Simulation summary

According to r2SCAN, La<sub>2</sub>Rh<sub>4</sub>ZnGe<sub>3</sub> [P-4m2] has a magnitude of the Zn quadrupole coupling constant of 5.04 MHz and a highest ν<sub>NQR</sub>(Zn) of 1.51 MHz.

According to r2SCAN, Ca<sub>2</sub>MgPoO<sub>6</sub> [P2<sub>1</sub>/c] has a magnitude of the Mg quadrupole coupling constant of 1.21 MHz, a highest ν<sub>NQR</sub>(Mg) of 0.355 MHz, an electric field gradient (EFG) V<sub>zz</sub> at polonium nuclei of -3.69 ×10²¹ V/m² and an EFG asymmetry parameter η at the Po site of 0.74.

According to r2SCAN, BaTh2NpN5 [Immm] has a magnitude of the Th quadrupole coupling constant of 1404 MHz and a highest ν<sub>NQR</sub>(Th) of 373 MHz.

At the r2SCAN+rVV10 level, TlY<sub>2</sub>CuSe<sub>4</sub> [Cmcm] shows a magnitude of the Cu quadrupole coupling constant of 12.4 MHz and a highest ν<sub>NQR</sub>(Cu) of 7.04 MHz.

At the r2SCAN level, La<sub>3</sub>Ga<sub>2</sub>Ge<sub>2</sub> [C2/m] shows a magnitude of the Ge quadrupole coupling constant of 16.3 MHz and a highest ν<sub>NQR</sub>(Ge) of 2.48 MHz.

At the r2SCAN+U+rVV10 level, ScCrO<sub>2</sub>Br<sub>2</sub> [Pmm2] shows a magnitude of the Cr quadrupole coupling constant of 9.60 MHz and a highest ν<sub>NQR</sub>(Cr) of 4.88 MHz.

According to r2SCAN, Sc<sub>2</sub>MgIr<sub>3</sub> [Cmmm] has a magnitude of the Mg quadrupole coupling constant of 1.31 MHz and a highest ν<sub>NQR</sub>(Mg) of 0.389 MHz.

According to r2SCAN, HfZrTiNi<sub>2</sub>Pd<sub>2</sub>As<sub>4</sub> [Pm] has a magnitude of the Zr quadrupole coupling constant of 23.6 MHz, a highest ν<sub>NQR</sub>(Zr) of 6.45 MHz, an electric field gradient (EFG) V<sub>zz</sub> at titanium nuclei of -0.89 ×10²¹ V/m², an EFG asymmetry parameter η at the Ti site of 0.91, a magnitude of the Ti quadrupole coupling constant of 5.30 MHz and a highest ν<sub>NQR</sub>(Ti) of 1.03 MHz.

At the r2SCAN level, ordered Ti<sub>3</sub>Ga<sub>0.5</sub>Al<sub>0.5</sub> [P-6m2] shows a magnitude of the Al quadrupole coupling constant of 0.177 MHz and a highest ν<sub>NQR</sub>(Al) of 0.053 MHz.

At the r2SCAN level, ordered Zr<sub>0.5</sub>Ti<sub>0.5</sub>Rh [P4/mmm] shows a magnitude of the Ti quadrupole coupling constant of 5.85 MHz, a highest ν<sub>NQR</sub>(Ti) of 1.25 MHz, an electric field gradient (EFG) V<sub>zz</sub> at rhodium nuclei of -4.11 ×10²¹ V/m² and an EFG asymmetry parameter η at the Rh site of 0.00.

According to r2SCAN+rVV10, CsTi<sub>2</sub>Br<sub>9</sub> [P2/c] has a magnitude of the Ti quadrupole coupling constant of 6.37 MHz and a highest ν<sub>NQR</sub>(Ti) of 1.33 MHz.

According to r2SCAN+rVV10, Bi<sub>2</sub>CuSbSe<sub>5</sub> [Cmc2<sub>1</sub>] has a magnitude of the Sb quadrupole coupling constant of 129 MHz and a highest ν<sub>NQR</sub>(Sb) of 38.8 MHz.